First-principles data

Crystal & System & Method & Remark & Result \\
\hline
gas-phase reaction Fe(CO)4(NMe3) → Fe(CO)3(NMe3) + CO & - & a collision-limit estimate on ωB97M(2)//PBE0-D3(BJ) & not checked against measurements; far from the other functionals; a ground state's spin is unsure & log10 of an upper bound on the high-pressure rate constant in s⁻¹ (200 °C) -4.3; log10 of an upper bound on the high-pressure rate constant in s⁻¹ (300 °C) -0.1; log10 of an upper bound on the high-pressure rate constant in s⁻¹ (400 °C) 2.8 \\
the gas-phase reaction IrF → Ir + F & - & a collision-limit estimate on CCSD(T)//PBE0-D3(BJ) & not checked against measurements; spin-orbit coupling is treated only roughly; the program warned about an electronic state & log10 of an upper bound on the high-pressure rate constant in s⁻¹ (200 °C) -19.7; log10 of an upper bound on the high-pressure rate constant in s⁻¹ (300 °C) -13.6; log10 of an upper bound on the high-pressure rate constant in s⁻¹ (400 °C) -9.2 \\
the gas-phase reaction Lu(NEtMe)3 → Lu(NEtMe)2 + NEtMe & - & a collision-limit estimate on r2SCAN-D4//PBE0-D3(BJ) & not checked against measurements & log10 of an upper bound on the high-pressure rate constant in s⁻¹ (200 °C) -15.6; log10 of an upper bound on the high-pressure rate constant in s⁻¹ (300 °C) -9.2; log10 of an upper bound on the high-pressure rate constant in s⁻¹ (400 °C) -4.7 \\
gas-phase reaction MoCp(CO)2(NO) → MoCp(CO)(NO) + CO & - & a collision-limit estimate on r2SCAN-D4//PBE0-D3(BJ) & not checked against measurements; a ground state's spin is unsure & log10 of an upper bound on the high-pressure rate constant in s⁻¹ (200 °C) -8.0; log10 of an upper bound on the high-pressure rate constant in s⁻¹ (300 °C) -3.5; log10 of an upper bound on the high-pressure rate constant in s⁻¹ (400 °C) -0.2 \\
the gas-phase reaction GaBr3(py) → GaBr3 + pyridine & py: pyridine & a collision-limit estimate on ωB97M(2)//PBE0-D3(BJ) & not checked against measurements & log10 of an upper bound on the high-pressure rate constant in s⁻¹ (200 °C) 2.2; log10 of an upper bound on the high-pressure rate constant in s⁻¹ (300 °C) 5.0; log10 of an upper bound on the high-pressure rate constant in s⁻¹ (400 °C) 6.9 \\
the gas-phase reaction SnCl4(NMe3) → SnCl4 + NMe3 & - & a collision-limit estimate on r2SCAN-D4//PBE0-D3(BJ) & not checked against measurements & log10 of an upper bound on the high-pressure rate constant in s⁻¹ (200 °C) 10.4; log10 of an upper bound on the high-pressure rate constant in s⁻¹ (300 °C) 11.8; log10 of an upper bound on the high-pressure rate constant in s⁻¹ (400 °C) 12.7 \\
gas-phase reaction WF6(NH3) → WF6 + NH3 & - & a collision-limit estimate on PBE0-D3(BJ) & not checked against measurements & log10 of an upper bound on the high-pressure rate constant in s⁻¹ (200 °C) 12.1; log10 of an upper bound on the high-pressure rate constant in s⁻¹ (300 °C) 13.0 \\
gas-phase reaction TiCl3(NMe2) → TiCl2(NMe2) + Cl & - & a collision-limit estimate on r2SCAN-D4//PBE0-D3(BJ) & not checked against measurements & log10 of an upper bound on the high-pressure rate constant in s⁻¹ (200 °C) -30.1; log10 of an upper bound on the high-pressure rate constant in s⁻¹ (300 °C) -22.0; log10 of an upper bound on the high-pressure rate constant in s⁻¹ (400 °C) -16.2 \\